DFT results

[DFT (LDA)] ScCu6O8 (#225): density of states N(E) averaged over approximately EF ± 0.4 eV = 0.421 states/eV per atom
[PET-OMAD-S (machine-learned potential)] Pt9Pd2Au (#123), neutral palladium antisite on the platinum site (Pd_Pt) (site 2 of 4), 24-atom simulation cell, with respect to the elemental phases: defect formation energy = -0.04 eV
[r2SCAN+D4] ordered Cs0.25Rb0.75BrF (#38): conduction-band effective mass = 1.36 m_e
[DFT (PBEsol)] V3Ru5 (#55), hafnium dopant on a vanadium site (Hf_V) (8-fold site), sublattice concentration 1/12: density of states N(E) averaged over approximately EF ± 0.4 eV = 0.631 states/eV per atom
[AM05] Co4Cu (#187): density of states N(E) averaged over approximately EF ± 0.4 eV = 0.960 states/eV per atom, DOS spin polarization near EF = -50.29 %, largest single-site spin moment (m_max) = 1.545 μB
[r2SCAN-L] Ca2MgGa3Al4 (#115), neutral boron interstitial defect (B_i), periodic cell with 30 atoms: density of states N(E) averaged over approximately EF ± 0.4 eV = 0.287 states/eV per atom
[DFT (PBEsol)] Sr2PdZn5 (#11): density of states N(E) averaged over approximately EF ± 0.4 eV = 0.477 states/eV per atom
[r2SCAN+D3(BJ)-ATM] VMo (Fd-3m), (110) surface, 17.2 Å film: density of states N(E) averaged over approximately EF ± 0.2 eV = 0.896 states/eV per atom